## amorphous In-Ga mixed oxide with a molar In-to-Ga ratio of 1:2, Ga atom (bonded to 5 O at 1.89 to 1.97 Å), pristine structure from quench run 3
r²SCAN results
remark: such values missed their lab check; a learned potential made the glass
⁷¹Ga NMR quadrupolar coupling parameter C_Q: -9.8 MHz
quadrupolar asymmetry: 0.83

## wurtzite CdS (P6₃mc) in which 1.39% of the Cd sites hold Ga, a dopant density of 2.8×10²⁰ cm⁻³, periodic dopant array, charge state q = 0, cell fixed to the undoped r2SCAN+rVV10 lattice, no SOC
TASK on r2SCAN geometries results
remark: the same calculation in HSE06 missed its lab check
calculated Eg(charged) − Eg(neutral) for the undoped host with as many extra electrons in jellium: -0.026 eV
absorption-edge blueshift for the pristine host with as many added electrons and a uniform compensating background: 0.640 eV
electron optical effective mass (undoped host, same electron concentration, jellium background): 0.330 m_0
unscreened plasma frequency of the undoped host with the same number of electrons in a jellium background: 1.08 eV

## ligand-exchange pathway from Pt(CH₃)₂(CO)₂ + AlH₃ to PtH(CH₃)(CO)₂ + AlH₂(CH₃) in the gas phase
ωB97X-D3(BJ) results
Δ‡S at 298 K and 1 bar (singlet PES, referenced to separated reactants): -162.5 J/(mol K)
ΔZPE‡ (singlet, relative to separated reactants): 8.2 kJ mol⁻¹

## AlN, defect pair of a Hf dopant on an Al site and a Ti dopant on an Al site, charge +1, spin 1/2, about Cs symmetry, nucleus: Hf with 5 N at 2.01 to 2.90 Å, part of the defect, 3.15 Å from the atom with the most spin
HSE06 results
remark: hardly checked against measurements for such a metal; the isotropic part lacks core polarization
smallest-magnitude principal value of the ¹⁷⁷Hf hyperfine tensor: -1.54 MHz
¹⁷⁷Hf A-tensor eigenvalue of intermediate magnitude: -6.13 MHz
¹⁷⁷Hf principal hyperfine coupling constant (largest in magnitude): -6.26 MHz

## protolytic elimination of HCl from RuCl₂(CO)₃ + CH₃OH to form Ru(CH₃O)Cl(CO)₃ in the gas phase
CCSD(T)//ωB97X-D3(BJ) (ωB97X-V for some structures) results
remark: the same calculation in ωB97M-V missed its lab check on activation energies; the saddle lies below the separated products; its basis overbinds saddles with such heavy atoms, so the barrier is probably too low
activation enthalpy at 298 K relative to the separated reactants on the singlet surface: 13.3 kJ mol⁻¹

## amorphous Ga-Zn oxide (Ga:Zn = 1:1), O atom (bonded to 3 Ga; 2.90 Å from the defect) at an O vacancy (charge +2; the missing O was bonded to 2 Ga and 1 Zn; nearest metals Zn at 2.0 Å, Ga at 2.2 Å, Ga at 2.9 Å, Zn at 3.3 Å and Ga at 3.5 Å)
LAK on r2SCAN geometries results
remark: such values missed their lab check; a learned potential made the glass
¹⁷O quadrupolar coupling constant C_Q: 5.80 MHz

## amorphous Ga-Zn mixed oxide with a molar Ga-to-Zn ratio of 5:1, O atom (bonded to 1 Ga and 2 Zn; 3.30 Å from the defect) at an O vacancy holding two H (charge +2; as one H on metal and a hydroxyl; the missing O was bonded to 2 Ga and 1 Zn; nearest metals Ga at 1.8 Å, Ga at 2.1 Å, Zn at 2.5 Å, Ga at 2.9 Å and Ga at 3.1 Å)
r²SCAN results
remark: not checked against measurements; a learned potential made the glass; without the cell's charged background, about 0.2 eV higher per unit of positive charge; with the core hole its sign may differ
initial-state O 1s binding energy relative to the average for oxygen in the defect-free film: -0.36 eV
initial-state O 1s core-level shift (CLS) from the same atom's binding energy in the pristine structure: 0.25 eV

## bond-breaking step (CH₃)₃CNH₂* → CH₃C(CH₂)(CH₃)NH₂* + H* on fluorine-precovered molybdenum (110), 10.7 F nm⁻², slab area 1.12 × 10⁻¹⁴ cm² per cell
r2SCAN+rVV10//rev-vdW-DF2 results
remark: the same calculation in rev-vdW-DF2 missed its lab check on clean surfaces' barriers; the layer has a lower arrangement that the search missed; the layer rearranges into a higher form than its reference, and a lower one may exist
ΔEa,app (covered − clean), with gas-phase reference states: 0.03 eV

## OH-terminated α-cristobalite SiO₂(101) with 4.9 single Si-OH groups per nm², band of the C-C stretch of CH3 bonded to C (mixed with the antisymmetric N-C stretch of CH2 bonded to C and N; rock of CH3 bonded to C; one mode per cell) at the reacting site after the step O-SiMe3* + SiH2(NEt2)2 → O-SiH2(NEt2)* + SiMe3(NEt2) (earlier: SiMe3(NMe2) binds at O-H and loses NMe2 as HNMe2), computational cell 1.6 nm² in area
rev-vdW-DF2 results
remark: the product may have lower forms
⟨d⟩ of the stretching bonds: 1.527 angstrom

## SiGe:Mg (F-43m, N_Mg = 7.3×10²⁰ cm⁻³, 3.12% of Ge sites), ordered alloy, neutral dopants in a periodic supercell, undoped r2SCAN lattice parameters, without SOC
LAK on r2SCAN geometries results
remark: not checked against measurements; its carriers are neither clearly free nor bound
shift of the conduction band minimum on doping, referenced to the host atomic cores: 0.071 eV
unfolded weight at the conduction band edge Ec: 96 %
CBM weight on Mg: 0.3 %
CB edge exchange splitting (minority spin minus majority spin): 0.018 eV

## fluorinated bixbyite Y₂O₃(111) at a bridging F coverage of 3.1 nm⁻², O atom (in C5H7O2; bonded to C, and to 2 Y of the surface) of reacted acetylacetone (enol) (split into C5H7O2 (on Y) and H (on O)), adsorbed at a surface density of 0.52 × 10¹⁴ per cm²
HSE06 ΔSCF on r2SCAN+rVV10 geometries results
remark: not checked against measurements; other products may be lower
O 1s XPS chemical shift from O bound to C in gas-phase acetylacetone (Hacac): -0.75 eV

## amorphous Ga-Zn mixed oxide with a molar Ga-to-Zn ratio of 1:5, Zn atom (bonded to 4 O; 3.16 Å from the defect) at an O vacancy holding one H (charge -1; as H on metal; the missing O was bonded to 5 Zn; nearest metals Zn at 2.0 Å, Zn at 2.0 Å, Zn at 2.2 Å, Zn at 2.4 Å and Zn at 2.5 Å)
r²SCAN results
remark: not checked against measurements; a learned potential made the glass; it may ionize in a larger cell; metals trap two of the electrons, and in HSE06 such forms are almost never as stable as charge +1; without the cell's charged background, about 0.2 eV higher per unit of positive charge; with the core hole its sign may differ
initial-state Zn 1s binding energy relative to the average for zinc in the defect-free film: -0.48 eV
initial-state Zn 1s core-level shift (CLS) from the same atom's binding energy in the pristine structure: -0.02 eV

## bare rutile TiO₂(110), ordered monolayer of the thiol C11H24OS (R-SH → RS* + H*, R = 11-hydroxyundecyl, H* on a surface anion), molecules packed at 5.23 per nm², 2 to a cell
BEEF-vdW on rev-vdW-DF2 geometries results
remark: not checked against measurements; sensitive to the slab's thickness; not every molecule is bonded to the surface; protons moved, so the layer isn't quite the equation's product
grafting energy per molecule from the vapour onto the ungrafted surface (favourable when negative): -1.02 eV

## amorphous multicomponent oxide with In, Ga and Zn cations in a mole ratio of 1:4:1, O atom (bonded to 1 In and 2 Ga; 1.81 Å from the defect) at interstitial H (charge -1; as a hydroxyl; nearest metals Zn at 2.4 Å, Ga at 2.5 Å, Zn at 2.6 Å, Ga at 2.6 Å and In at 3.1 Å)
r²SCAN results
remark: such values missed their lab check; a learned potential made the glass; metals trap two of the electrons, and in HSE06 such forms are almost never as stable as charge +1; includes a lasting rearrangement of the glass
¹⁷O quadrupolar coupling constant C_Q: -3.60 MHz
quadrupolar asymmetry: 0.89

## reaction ZrCl4(g) + 13/6 [AlCl3]2(g) + 13/2 H2(g) → ZrAl3(s) + 4/3 AlCl3(g) + 13 HCl(g)
rev-vdW-DF2 results
remark: this method missed its lab check, putting depositions too far uphill
reaction energy (electronic): 15.26 eV
ΔG_rxn (200 °C, each gas at 1 bar): 11.93 eV
ΔG_rxn (300 °C, each gas at 1 bar): 11.25 eV
ΔG_rxn (400 °C, each gas at 1 bar): 10.58 eV

## am-Ga₂O₃, O atom (bonded to 3 Ga; 2.77 Å from the defect) at interstitial H (charge +1; as a hydroxyl; nearest metals Ga at 2.3 Å, Ga at 2.4 Å, Ga at 2.4 Å, Ga at 2.5 Å and Ga at 2.9 Å)
LAK on r2SCAN geometries results
remark: such values missed their lab check; a learned potential made the glass
¹⁷O quadrupolar coupling constant C_Q: 5.60 MHz

## reaction Ti(CH3)(NH3)Cp2* → Ti(NH3)Cp2* + CH3* on N/Ti-terminated TiN(100)
r2SCAN+rVV10//rev-vdW-DF2 results
remark: the same calculation in rev-vdW-DF2 missed its lab check; only an estimate, as no saddle converged
transition-state energy relative to the adsorbed reactant: 0.60 eV

## reaction Cu(Me-amd)* → Cu(CH3NC(CH3)NCH2)* + H* on Al/Cu-terminated η2-CuAl(001) (axes b < c < a), Me-amd: N,N'-dimethylacetamidinate
r2SCAN+rVV10//rev-vdW-DF2 results
remark: this method puts whole depositions too far uphill
reaction energy E_rxn, non-interacting separate adsorbates: 0.11 eV

## AB-type thermal ALD cycle for Ir on Ir(100) (A = Ir(C5H5)(CO)2, B = H₂O), doses: 10 Pa for 2 s then 100 Pa for 10 s, with 5 s purges
a mean-field microkinetic model on r2SCAN+rVV10//rev-vdW-DF2 (worse than guessing on published processes) results
remark: this model missed its lab check; the precursor already loosens a ligand as it lands; the model has no sink for the precursor's carbon, so any that stays limits growth
T_min of the ALD window (scan range 50–400 °C): 275 °C

## rutile SnO2 (space group P42/mnm), Ga on Sn's site next to Ta on Sn's site, charge +1, spin 1/2, about Cs symmetry, nucleus: Ta with 6 O at 1.90 to 2.06 Å, part of the defect, 4.83 Å from the atom with the most spin
DD-PBE0 on HSE06 geometries results
remark: transition-metal guests' couplings missed their lab check; the PAW potential made test molecules' isotropic parts too large; the isotropic part lacks core polarization
isotropic hyperfine coupling constant of ¹⁸¹Ta: -0.09 MHz

## amorphous Ga-Zn mixed oxide with a molar Ga-to-Zn ratio of 2:1, Ga atom (bonded to 5 O at 1.85 to 2.24 Å), pristine structure from quench run 6
r²SCAN results
remark: such values missed their lab check; a learned potential made the glass
⁷¹Ga NMR quadrupolar coupling parameter C_Q: -14.7 MHz
quadrupolar asymmetry: 0.48

## tetragonal SrTiO3 (space group I4/mcm), Co on Ti's site, charge +1, spin 1, about C1 symmetry, nucleus: O with 1 Co at 1.86 Å, 1 Ti at 2.11 Å and 3 Sr at 2.65 to 2.75 Å, 1.86 Å from the atom with the most spin
r2SCAN on HSE06 geometries results
remark: a lower, rearranged state exists; some of the distortion may be the host's own; in a test radical the isotropic part was over 25% off the all-electron value
¹⁷O Fermi contact term: -0.31 MHz
electron–nuclear dipolar coupling constant T for ¹⁷O (A∥ = A_iso + 2T): 5.55 MHz

## hydroxylated m-ZrO₂(1̄11) at a bridging OH coverage of 4.5 nm⁻², N atom (in C6H17HfN2O; bonded to 2 C and Hf, and to Zr of the surface) of the adsorbed product of the step O-Hf(NEtMe)3* + H2O → O-Hf(NEtMe)2(OH)* + HNEtMe (earlier: Hf(NEtMe)4 binds at O-H and loses NEtMe as HNEtMe), adsorbed at a surface density of 0.75 × 10¹⁴ per cm²
r2SCAN ΔSCF on r2SCAN+rVV10 geometries results
remark: not checked against measurements; the product may have lower forms
change in N 1s binding energy from its value for N bonded to 2 C and one Hf in tetrakis(ethylmethylamido)hafnium(IV) vapour: -0.25 eV
initial-state component of the N 1s XPS chemical shift relative to nitrogen bonded to 2 C and Hf in gaseous tetrakis(ethylmethylamido)hafnium: 0.74 eV
screening contribution to the N 1s binding energy shift with respect to N bound to 2 C and Hf in gaseous TEMAH: -0.99 eV

## the gas-phase ion-pair formation e⁻ + Y(iPr)Cl2 → Y(iPr)Cl⁺ + Cl⁻ + e⁻
r2SCAN-D4//ωB97X-D3(BJ) results
remark: not checked against measurements
thermochemical threshold at 0 K: 7.37 eV